4H-CSi (#186), +2.4% uniaxial strain along [11-20] by ωB97X -> computed direct gap E$_g$,dir 9.520 eV [measured: unstrained CSi (3C, F-43m): smallest direct gap 5.8 eV (X5v-X1c critical point transition, assigned with band calculation, reflectivity)]
SeOF2 (Pca21), at 2 GPa by optPBE-vdW -> computed direct gap E$_g$,dir 3.939 eV
CuAgCdSnS4 (I-4) by DFT-r2SCAN -> computed direct gap E$_g$,dir 0.335 eV
zinc blende CdSe, +2% biaxial strain in the (110) plane, other dimensions held by DFT-r2SCAN -> computed direct gap E$_g$,dir 0.878 eV [measured: unstrained CdSe (zincblende, F-43m): band gap 1.67 eV]